Calculated properties

Bi4S3O3 (space group Cc)
functional: MACE-MPA-0 (machine-learned potential)
remark: doubtful: the cell and its end members may not have kept one structure
energy of mixing from Bi2O3 and Bi2S3 in the P31c structure: 34.71 meV/atom